{"compound": "KAlF4", "space_group": "Cmmm", "method": "DFT-PBEsol", "density [g cm⁻³]": 2.706, "average nearest-neighbor distance [Å]": 1.927, "lattice parameter along the a axis [Å]": 7.550, "b-axis lattice constant [Å]": 7.750, "c lattice constant [Å]": 2.980, "avg. NN distance at the K site (8 neighbors) [Å]": 2.676}
{"compound": "AlSb", "space_group": "F-43m", "system": "-3.6% biaxial strain in the (001) plane", "method": "DFT-PBE", "density [g cm⁻³]": 4.252, "average nearest-neighbor distance [Å]": 2.665, "shortest center-to-vertex distance in the Al coordination polyhedron [Å]": 2.665, "largest Al–ligand distance in the first coordination shell [Å]": 2.665, "out-of-plane strain normal to (001) [%]": 3.305, "expt.": "unstrained AlSb (cubic, F-43m): density = 4.26 g/cm³ (298 K)"}
{"compound": "AlBP2", "space_group": "R3m", "method": "DFT-PBE", "density [g cm⁻³]": 2.569, "average nearest-neighbor distance [Å]": 2.105, "lattice parameter along the a axis [Å]": 3.538, "c lattice constant [Å]": 35.69, "avg. NN distance at the Al site (4 neighbors) [Å]": 2.296}
{"compound": "SnZn3O4", "space_group": "Imm2", "method": "DFT-PBEsol", "density [g cm⁻³]": 5.935, "average nearest-neighbor distance [Å]": 1.973, "lattice parameter along the a axis [Å]": 3.739, "b-axis lattice constant [Å]": 7.767, "c lattice constant [Å]": 7.300, "avg. NN distance at the Sn site (5 neighbors) [Å]": 2.281}
{"compound": "NaPO3", "space_group": "R3m", "method": "rev-vdW-DF2", "density [g cm⁻³]": 2.337, "average nearest-neighbor distance [Å]": 1.659, "lattice parameter along the a axis [Å]": 5.564, "c lattice constant [Å]": 8.108, "avg. NN distance at the Na site (3 neighbors) [Å]": 2.329, "expt.": "NaPO3 (phase not stated): density = 2.476 g/cm³ (described as glassy mass)"}
{"compound": "CuCsClI", "space_group": "P4/mmm", "method": "DFT-PBEsol", "density [g cm⁻³]": 3.853, "average nearest-neighbor distance [Å]": 2.941, "lattice parameter along the a axis [Å]": 5.127, "c lattice constant [Å]": 5.883, "avg. NN distance at the Cu site (6 neighbors) [Å]": 3.397}
{"compound": "GeS2", "space_group": "P6222", "method": "DFT-PBEsol", "density [g cm⁻³]": 2.636, "average nearest-neighbor distance [Å]": 2.238, "lattice parameter along the a axis [Å]": 6.503, "c lattice constant [Å]": 7.056, "avg. NN distance at the Ge site (4 neighbors) [Å]": 2.238, "expt.": "GeS2 (orthorhombic, Fdd2): density = 3.01 g/cm³"}
{"compound": "Ga2AsCl", "space_group": "P-6m2", "method": "rev-vdW-DF2", "density [g cm⁻³]": 3.385, "average nearest-neighbor distance [Å]": 2.548, "lattice parameter along the a axis [Å]": 3.998, "c lattice constant [Å]": 17.71, "avg. NN distance at the As site (3 neighbors) [Å]": 2.398}
{"compound": "MgSnO2", "space_group": "Pm", "method": "rev-vdW-DF2", "density [g cm⁻³]": 4.709, "average nearest-neighbor distance [Å]": 2.020, "lattice parameter along the a axis [Å]": 3.541, "b-axis lattice constant [Å]": 3.410, "c lattice constant [Å]": 5.267, "lattice angle β of the conventional cell [deg]": 104.0}
{"compound": "cubic CsCdCl3", "system": "(001) plane strained biaxially by +1.5%", "method": "DFT-PBE", "density [g cm⁻³]": 3.794, "average nearest-neighbor distance [Å]": 2.890, "shortest center-to-vertex distance in the Cl coordination polyhedron [Å]": 2.635, "largest Cl–ligand distance in the first coordination shell [Å]": 2.702, "out-of-plane strain normal to (001) [%]": -1.032, "expt.": "unstrained CsCdCl3 (P63/mmc): density = 3.96 g/cm³ (single crystal, measured density)"}
{"compound": "antifluorite Mg2Pb", "system": "(001) plane strained biaxially by -0.75%", "method": "DFT-PBE", "density [g cm⁻³]": 5.186, "average nearest-neighbor distance [Å]": 2.985, "shortest center-to-vertex distance in the Pb coordination polyhedron [Å]": 2.985, "largest Pb–ligand distance in the first coordination shell [Å]": 2.985, "out-of-plane strain normal to (001) [%]": 0.617, "expt.": "unstrained Mg2Pb (antifluorite, Fm-3m): density = 5.1 g/cm³"}
{"compound": "Cu2CdHfO4", "space_group": "P4mm", "method": "rVV10", "density [g cm⁻³]": 7.824, "average nearest-neighbor distance [Å]": 2.120, "lattice parameter along the a axis [Å]": 3.975, "c lattice constant [Å]": 6.476, "avg. NN distance at the Hf site (4 neighbors) [Å]": 2.064}
{"compound": "Sc2Ga2AlN5", "space_group": "R3m", "method": "DFT-PBEsol", "density [g cm⁻³]": 5.464, "average nearest-neighbor distance [Å]": 2.129, "lattice parameter along the a axis [Å]": 3.057, "c lattice constant [Å]": 36.76, "avg. NN distance at the Ga site (6 neighbors) [Å]": 2.134}
{"compound": "MgGeO2", "space_group": "P4/nmm", "method": "rVV10", "density [g cm⁻³]": 3.839, "average nearest-neighbor distance [Å]": 2.019, "lattice parameter along the a axis [Å]": 3.844, "c lattice constant [Å]": 7.549, "avg. NN distance at the Mg site (4 neighbors) [Å]": 1.973}
{"compound": "Mg2SO4", "space_group": "P2/c", "method": "DFT-PBE", "density [g cm⁻³]": 2.128, "average nearest-neighbor distance [Å]": 1.667, "lattice parameter along the a axis [Å]": 5.950, "b-axis lattice constant [Å]": 4.548, "c lattice constant [Å]": 8.360, "lattice angle β of the conventional cell [deg]": 93.48}
{"compound": "NbSiC2", "space_group": "P3m1", "system": "P3m1 order with 25% unlike pairs", "method": "DFT-PBE", "density [g cm⁻³]": 4.875, "average nearest-neighbor distance [Å]": 1.974}